Simulation summary

1. transition state of the gas-phase protolysis Ru(C2H5)Cp(CO)2 + HBr → RuCpBr(CO)2 + C2H6, step 2 of 2 on the singlet surface: ωB97X-D3(BJ) magnitude of the imaginary frequency 79 cm-1, Ru-H distance (additional bond between the two reactants) 1.98 Å, Ru-H Mayer bond order (additional bond between the two reactants) 0.16, C-Br distance (additional bond between the two reactants) 2.68 Å, C-Br Mayer bond order (additional bond between the two reactants) 0.22, total Hirshfeld charge on the first reactant's atoms 0.49 e
2. transition state of the gas-phase protolysis SiI(CH3)2(N(CH3)2) + HI → SiI2(CH3)(N(CH3)2) + CH4, S = 0 pathway: ωB97X-D3(BJ) magnitude of the imaginary frequency 161 cm-1, Si-H distance (additional bond between the two reactants) 1.93 Å, Si-H Mayer bond order (additional bond between the two reactants) 0.16, total Hirshfeld charge on the first reactant's atoms 0.48 e
3. transition state of the gas-phase protolysis TiCpCl3 + HCOOH → Ti(HCOO)Cl3 + CpH, S = 0 pathway: ωB97X-D3(BJ) magnitude of the imaginary frequency 1453 cm-1, total Hirshfeld charge on the first reactant's atoms -0.04 e
4. the transition state of the gas-phase ligand exchange CrO2Cl2 + SiH2Cl2 → CrH(O)2Cl + SiHCl3, singlet path: ωB97X-D3(BJ) magnitude of the imaginary frequency 118 cm-1, Cr-Si distance (additional bond between the two reactants) 2.97 Å, Cr-Si Mayer bond order (additional bond between the two reactants) 0.23, total Hirshfeld charge on the first reactant's atoms -0.03 e
5. the transition state of the gas-phase ligand exchange ReCl5 + SiH(CH3)3 → ReHCl4 + SiCl(CH3)3, triplet path: ωB97X-D3(BJ) magnitude of the imaginary frequency 158 cm-1, Re-Si distance (additional bond between the two reactants) 3.13 Å, Re-Si Mayer bond order (additional bond between the two reactants) 0.19, total Hirshfeld charge on the first reactant's atoms -0.21 e, net spin population on the first reactant's atoms 2.00
6. transition state of the gas-phase abstraction Ru(MeCp)2 + CH3 → Ru(cyclo[C(CH2)CHCHCHCH])(MeCp) + CH4, on the S = 1/2 spin surface: ωB97X-D3(BJ) magnitude of the imaginary frequency 1730 cm-1, total Hirshfeld charge on the first reactant's atoms 0.02 e, net spin population on the first reactant's atoms 0.47
7. transition state of the gas-phase oxidative addition Rh(EtCp)(CO) + CH4 → RhH(EtCp)(CH3)(CO), step 2 of 2 on the singlet surface: ωB97X-D3(BJ) magnitude of the imaginary frequency 848 cm-1, total Hirshfeld charge on the first reactant's atoms 0.06 e
8. transition state of the gas-phase protolysis Ni(CH2CHCH2)Cp + PH3 → Ni(PH2)Cp + CH3CHCH2, S = 0 pathway: ωB97X-D3(BJ) magnitude of the imaginary frequency 1438 cm-1, total Hirshfeld charge on the first reactant's atoms -0.08 e
9. second transition state for cleavage of the Ti–O bond in the TiO₂ cluster model Ti(OH)₂F-OTi(OH)₃ by HF₂⁻ in water, 3 further explicit waters, etchant at 1 mol/L, a path on which the metal first binds the new group; at this point: Ti-F forms: B3LYP-D4/C-PCM magnitude of the imaginary frequency 92 cm-1
10. transition state of the gas-phase ligand exchange Ni(CH2CHCH2)Cp + Al(C2H5)3 → Ni(C2H5)Cp + Al(CH2CHCH2)(C2H5)2, step 1 of 2 on the singlet surface: ωB97X-D3(BJ) (remark: spin-contaminated) magnitude of the imaginary frequency 140 cm-1, Ni-Al distance (additional bond between the two reactants) 2.59 Å, Ni-Al Mayer bond order (additional bond between the two reactants) 0.20, total Hirshfeld charge on the first reactant's atoms 0.21 e, magnitude of the net spin population on the first reactant's atoms 0.06
11. TS for the homogeneous vapor-phase exchange of ligands that converts Si(CH₂CH₃)(CH₃)₃ and Zn(C₂H₅)₂ into Si(CH₂CH₃)₂(CH₃)₂ and Zn(C₂H₅)(CH₃), S = 0 pathway: ωB97X-D3(BJ) magnitude of the imaginary frequency 251 cm-1, Si-Zn distance (additional bond between the two reactants) 2.47 Å, Si-Zn Mayer bond order (additional bond between the two reactants) 0.27, total Hirshfeld charge on the first reactant's atoms -0.08 e
12. TS for the homogeneous vapor-phase exchange of ligands that converts RhF₆ and SiCl₄ into RhClF₅ and SiCl₃F, quartet path, step 1 of 2: ωB97X-D3(BJ) magnitude of the imaginary frequency 40 cm-1, F-Si distance (additional bond between the two reactants) 1.84 Å, F-Si Mayer bond order (additional bond between the two reactants) 0.60, total Hirshfeld charge on the first reactant's atoms -0.05 e, net spin population on the first reactant's atoms 1.99